Simulation summary

Crystal & Space group & Case & Method & Remark & Result \\
\hline
the gas-phase ion-pair formation e⁻ + SiClBrI → SiClBr⁺ + I⁻ + e⁻ & - & - & CCSD(T)//ωB97X-D3(BJ) & not checked against measurements & thermochemical threshold E$_{th}$(0 K) 7.82 eV \\
ZnTe & F-43m & H migration by the interstitial mechanism, path: the lowest for long-range travel, charge -1 & PBEsol & a rival form or path lies close; not checked against measurements & lowest principal component of the activation elastic dipole tensor, transition state minus the orientation average of the ground state (positive if the crystal expands) -5.6 eV; second-largest eigenvalue of the migration dipole tensor P$_{sad}$ − ⟨P$_{gs}$⟩, ground state averaged over its orientations, positive sign for dilation -5.2 eV; maximum eigenvalue of the elastic dipole difference P$_{saddle}$ − ⟨P$_{gs}$⟩, with ⟨ ⟩ the average over orientations (positive = expansive) 8.4 eV \\
an O vacancy with added N near the interface of amorphous Al2O3 on amorphous InGaZn4O7 & - & 2.2 Å into the amorphous InGaZn4O7 from interface 1 & HISS & one site in one model; the passivant doesn't stay bonded at the defect; includes a wider rearrangement of the stack; the same calculation in HSE06 missed its lab check & (+4/+3) charge transition level above the VBM of amorphous InGaZn$_4$O$_7$ 1.11 eV \\
alpha-quartz SiO2 & P3221 & Nb on Si's site, charge +1, atom: Si with 4 O at 1.60 to 1.66 Å, 3.3 Å from the defect & r²SCAN ΔSCF & such values missed their lab check; the frozen core may make Si's shifts 10 to 20% too large & ΔE$_B$(Si 2p) relative to the perfect crystal 0.88 eV; initial-state contribution to the Si 2p core-level shift relative to the perfect crystal 1.02 eV; ΔE$_B$(Si 2p) due to final-state effects (vs. the pristine host) -0.14 eV \\
gas-phase reaction Mg(MeCp)2 → Mg(MeCp) + MeCp & - & - & ωB97M-V//PBE0-D3(BJ) & not checked against measurements & BDE_298 336.3 kJ mol⁻¹; Gibbs free energy change of the reaction at 298 K and 1 bar 279 kJ mol⁻¹; Gibbs free energy change of the reaction at 500 K and 1 bar 237 kJ mol⁻¹; Gibbs free energy change of the reaction at 700 K and 1 bar 196 kJ mol⁻¹ \\
β-silicon nitride & - & sulfur substituting for nitrogen, 3-coordinate N site, mean N–Si bond length 1.74 Å, spin-only moments 1 μB (charge -2) and 0 μB (charge -3), charge -3 in a higher-lying local minimum & HISS & it has rearranged away from the named sites; one charge is never the lowest (negative U); this method missed its lab check & trap level E$_t$ − E$_v$ (-2/-3) 5.19 eV; trap depth E$_c$ − E$_t$ (-2/-3) 1.43 eV \\
amorphous InGaZnO4 & - & O atom (bonded to 1 In and 2 Ga; 2.83 Å from the defect) at an O vacancy holding two H (charge +2; as one H on metal and a hydroxyl; the missing O was bonded to 2 Ga and 1 Zn; nearest metals Ga at 1.8 Å, Ga at 1.9 Å, Zn at 2.5 Å, Zn at 3.9 Å and Ga at 3.9 Å) & LAK on r²SCAN geometries & such values missed their lab check; a learned potential made the glass & C_Q (e²qQ/h) of ¹⁷O 6.02 MHz \\
amorphous oxide with a metal composition of In:Ga:Zn = 1:3:6 & - & O atom (of a hydroxyl; neighbours Zn at 1.94 Å (which has 4 O), Zn at 2.03 Å (5 O), Zn at 2.07 Å (4 O); H at 1.020 Å; 1.02 Å from the defect) at interstitial H (charge +1; as a hydroxyl; nearest metals Zn at 2.2 Å, Zn at 2.4 Å, Zn at 2.4 Å, Ga at 2.6 Å and Zn at 2.8 Å) & r²SCAN with a full core hole & such values missed their lab check; a learned potential made the glass; includes a lasting rearrangement of the glass & change in oxygen K-edge X-ray absorption onset energy from that of the same atom without the defect 2.11 eV; O K-edge absorption centroid shift relative to the same atom without the defect 1.04 eV \\
zinc selenide (ZnSe) & - & hydrogen interstitial migration, path: the lowest for long-range travel, charge +1 & r2SCAN & it may have changed its form; not checked against measurements & minimum hopping barrier among orientations at ε$_{biaxial}$ = -2% in the (001) plane 0.435 eV \\
dissociation of InHCl into InH and Cl in the gas phase & - & - & ωB97M-V//ωB97X-D3(BJ) & not checked against measurements & BDE at 0 K 2.71 eV \\
reaction CO* → C* + O* on Ir(111) precovered with 3.9 CH per nm² & - & 1.03 nm² of surface per periodic cell & rev-vdW-DF2 & not checked against measurements & reaction energy at infinite separation of the adsorbed species 1.67 eV \\
short-circuited SrRuO$_3$/BaTiO$_3$/SrRuO$_3$ (001) capacitor with a tetragonal P4mm film and RuO$_2$-terminated electrodes & - & 17 cation planes thick, ending in BaO, cubic perovskite SrRuO3 strained to fit the film, abrupt single-domain model, planes counted from the interface that the polarization points away from & r²SCAN+rVV10 & not checked against measurements & cation ⟨q$_{Bader}$⟩ in cation layer 13 1.56 e; cation ⟨q$_{Bader}$⟩ in cation layer 14 2.30 e; cation ⟨q$_{Bader}$⟩ in cation layer 15 1.56 e; cation ⟨q$_{Bader}$⟩ in cation layer 16 2.29 e; cation ⟨q$_{Bader}$⟩ in cation layer 17 1.56 e \\
InAs (F-43m) with Se on 6.25% of the As sites (1.1×10²¹ cm⁻³) & - & periodic array of neutral dopants, at the undoped r2SCAN+rVV10 lattice, no spin-orbit coupling & TASK on r²SCAN geometries & not checked against measurements; the sampled k-points may miss some valleys & E$_F$ relative to the CB edge 1.384 eV \\
Mo in place of one Ti atom 4.2 Å below the TiN(100) surface & - & - & r²SCAN+rVV10 on rescaled rev-vdW-DF2 geometries & the same calculation in rev-vdW-DF2 missed its lab check on pure metals & formation energy of substitutional Mo on the Ti site (referenced to the elemental solids) 3.39 eV \\
amorphous oxide with a metal composition of In:Ga:Zn = 1:3:2 & - & O atom (bonded to 1 In, 1 Ga and 1 Zn; 2.95 Å from the defect) at interstitial H (charge -1; as a hydroxyl; nearest metals Zn at 2.6 Å, In at 2.6 Å, In at 2.7 Å, Ga at 3.0 Å and Ga at 3.1 Å) & LAK on r²SCAN geometries & such values missed their lab check; a learned potential made the glass; metals trap two of the electrons, and in HSE06 such forms are almost never as stable as charge +1 & C_Q (e²qQ/h) of ¹⁷O 4.57 MHz \\
adsorbed MoI on Si-terminated tetragonal MoSi$_2$(112) & - & - & rev-vdW-DF2 & - & Bader net charge Q$_{ads}$ -0.04 e; change in work function due to adsorption of one adsorbate per 1.24 nm² 0.26 eV; highest-frequency harmonic mode of the adsorbate 261 cm⁻¹ \\